Calculated properties

1. Be2MgS3 in Cc, Ag incorporated on the Mg sublattice: r²SCAN, against HSE06's band edges defect's acceptor level, above the valence-band top 1.56 eV, defect's deepest level, from the nearer band edge 1.56 eV
2. BiBrCdSe2 in Pnma: r²SCAN+rVV10 bulk modulus 41 GPa